Calculated properties

Q: What does r²SCAN+rVV10 give for NiK4P2S8 (space group P-1, triclinic)?
A: The ΔHf is -1.05 eV/atom.

Q: What does r²SCAN+rVV10 give for CrBaF6 (space group R-3m, rhombohedral) (-0.5% biaxial strain in the (0001) plane)?
A: The highest spin magnetic moment among all atomic sites is 1.779 μ_B, the strain energy per atom is 0.302 meV per atom and the avg. in-plane stress (+ = tension) is -0.805 GPa.

In experiments on LaBr3 (P63/m), the formation enthalpy is -2.25 eV/atom (298 K).
Q: What does optB86b-vdW give for LaBr3 (space group Cmcm)?
A: The ΔHf is -2.36 eV/atom.

Q: What does SevenNet-0 (machine-learned potential) give for Al3CaSr2 (space group P4/mmm, tetragonal)?
A: The C44 is 18.14 GPa and the polycrystalline Poisson's ratio ν (Hill average) is 0.362.